HSE06+D3(BJ) run on Ta2PdS6 (space group C2/m), +1.5% biaxial strain in the (001) plane finished: calculated smallest valence-to-conduction band gap at the same k-point = 0.877 eV
r2SCAN run on Mn2RhIr5Zr8 (space group #8) (remark: doubtful) finished: volume per atom = 18.5 A^3/atom
r2SCAN run on MoTa2O8 (space group #35) (remark: doubtful: two programs disagree under PBEsol) finished: reflectance R at λ = 589 nm = 20.61 %, refractive index at a wavelength of 589 nm = 2.663, extinction coefficient at 193 nm = 1.143
r2SCAN+rVV10 run on MoNb3Se2Te6 (space group #156), -1% [1-100] uniaxial strain finished: ⟨ε⊥⟩ = 0.286 %
PBEsol run on Co3Fe4 (space group #139), at a pressure of 4 GPa finished: calculated band gap = 0.00 eV
LDA run on RuRbO3 (space group #166) finished: D(E) averaged from about 0.2 eV below to about 0.2 eV above EF = 0.472 states/eV per atom
HSE06 run on Ag5Se2Cl (space group #12) finished: calculated band gap = 1.79 eV
PBEsol run on Zn3Mn2Hf (space group #123) (remark: not the ground state) finished: D(E) averaged from about 0.2 eV below to about 0.2 eV above EF = 0.561 states/eV per atom, spin polarization around the Fermi energy = 5.85 %, highest spin magnetic moment among all atomic sites = 3.057 μB
MACE-MPA-0 (machine-learned potential) run on CoRu5W2 (space group #38) finished: volume per atom = 14.0 A^3/atom
LAK run on MoRaF6 (space group #166) finished: highest spin magnetic moment among all atomic sites = 1.736 μB
PBEsol run on BAlPSb (space group #42) finished: volume per atom = 18.9 A^3/atom
rev-vdW-DF2 run on P4Te3 (space group #166) finished: volume per atom = 22.6 A^3/atom